Calculated properties

crystal  space group  theory  result
TaPd2Pt8  C2/m, No. 12  DFT-r2SCAN  stiffness matrix element C11 362 GPa; stiffness matrix element C12 220 GPa; stiffness matrix element C13 170 GPa; stiffness matrix element C22 324 GPa; stiffness matrix element C23 216 GPa; stiffness matrix element C33 350 GPa
Y2FeAl4Ge2  I4/mmm, No. 139  DFT-r2SCAN  nearest-neighbour Fe–Al distance 2.43 angstrom; nearest-neighbour Al–Ge distance 2.82 angstrom; nearest-neighbour Y–Ge distance 2.95 angstrom
ordered La2PTe0.5Se0.5  P2/m, No. 10  r2SCAN+rVV10  DOS at the Fermi level (SOC included) 0.41 per eV per atom
Mg2Ag7Al2  Imm2, No. 44  DFT-r2SCAN  L* (CIELAB colour) 87; a* -1; yellowness (b*) -2; CIELAB chroma C* 2